Simulation summary

1. TiSi (Pnma), freestanding [100]-oriented nanowire, 0.59 nm in diameter,, 12 atoms per repeat, as Ti6Si6: RPBE on rescaled r2SCAN geometries (remark: partly reconstructed from the ideal cut) smeared DOS at E$_F$ (Fermi level inside the gap) 0.120 states/(eV atom)